Computed values

Formula	Symmetry	System	Theory	Remark	Result
I₃Ru	P3̄1m, #162	neutral iodine-site vacancy, 24-atom cell	rVV10	-	DOS near EF (about ±0.4 eV) 1.048 states/eV per atom; electron spin polarization in an energy window around EF -20.25 %; total spin magnetic moment of the cell 3.516 Bohr magnetons; maximum site-projected spin moment 0.389 Bohr magnetons
Ta3Al2	P4/mbm	(100) surface, 13.8 Å film	HISS+SOC	-	vacuum work function 4.29 eV
AlGa₄In₃N₈	R3m, #160	lead at the indium position (site 2 of 3), 1 in 9	r²SCAN+rVV10	doubtful	total spin magnetic moment of the cell 0.440 Bohr magnetons; maximum site-projected spin moment 0.136 Bohr magnetons
FePd2O6	-	neutral Pd-on-Fe antisite in a sheet, 36-atom cell	TM	-	DOS near EF (about ±0.4 eV) 0.186 states/eV per atom; electron spin polarization in an energy window around EF -92.17 %; total spin magnetic moment of the cell 6 Bohr magnetons; maximum site-projected spin moment 1.808 Bohr magnetons